DFT results

- CpH adsorbed on Ir(111), with a quarter layer of O in fcc hollows (2×2), coverage 0.98 per nm², intact: vdW-DF2 (remark: a bond of the surface opens) shortest adsorbate–surface C–O distance 1.46 angstrom
- CH₃NH₂* dissociation into CH₃* and NH₂* on the Al/Ni-terminated NiAl(110) surface: harmonic transition-state theory on RPBE//rev-vdW-DF2 log₁₀ of the forward rate constant kf (s⁻¹) at 200 °C -7.3, log₁₀ of the forward rate constant kf (s⁻¹) at 300 °C -3.4, log₁₀ of the forward rate constant kf (s⁻¹) at 400 °C -0.7, log10 of the site-normalized backward rate constant in s⁻¹ at unit coverages, 300 °C 1.3, log10 of the fraction of gas-phase collisions with the surface that lead to reaction at 300 °C -16.1
- 4H-SiC (space group P63mc), V on C's site, 4H polytype, quasi-cubic (k) C site, charge +3, V relaxed off the site, like an interstitial beside a vacancy, no free-carrier scattering, 1e20 defects/cm³: r2SCAN + T-matrix and Boltzmann transport (remark: this method missed its lab check on dopants that give free carriers) mode-averaged phonon scattering rate at 2 THz due solely to defect-induced mass disorder 0.15 ns⁻¹, mode-averaged phonon scattering rate at 3 THz due solely to defect-induced mass disorder 0.87 ns⁻¹, mode-averaged phonon scattering rate at 4 THz due solely to defect-induced mass disorder 3.5 ns⁻¹, mode-averaged phonon scattering rate at 6 THz due solely to defect-induced mass disorder 40 ns⁻¹, mode-averaged phonon scattering rate at 8 THz due solely to defect-induced mass disorder 110 ns⁻¹, mode-averaged phonon scattering rate at 12 THz due solely to defect-induced mass disorder 45 ns⁻¹
- inner-site W_N defect in an isolated WSi₂N₄ monolayer: r2SCAN+rVV10 stable defect charge q (EF = midgap) 0.00 e